Simulation summary

Crystal  Space group  Case  Method  Total spin moment per cell [μ_B]  max. atomic spin moment ms [μ_B]
MnAgIn2Se4  I-42m  point defect Sb_Se, 1 in 16  HSE12s  17.89  4.586